a shorted capacitor of tetragonal (P4mm) PbTiO3 (001) between Pt(001) electrodes (17 cation planes thick, ending in TiO2, fcc Pt strained to fit the film, abrupt single-domain model, at the interface that the polarization points toward) was studied in r2SCAN+rVV10 (remark: not checked against measurements), where its areal density of Ti(film)–Pt(electrode) contacts equals 26.6 per nm², its closest Ti(film)···Pt(electrode) contact equals 2.82 Å and its mean contact distance between the film's titanium and the electrode's platinum atoms equals 2.82 Å.